Calculated properties

Task: estimate the LDA result for a neutral H interstitial in MoRuIrO6 [P3m1] (36-atom cell, from the pure elements) (remark: doubtful: it includes the strain energy of another functional's geometry).
Answer: E_f 0.4 eV

Q: What does PBEsol give for a (101̄0) slab of Mn₂Ga₂Ge [P3̄m1] (7.1 Å thick film)?
A: The magnetic moment is 1.0 μB per atom.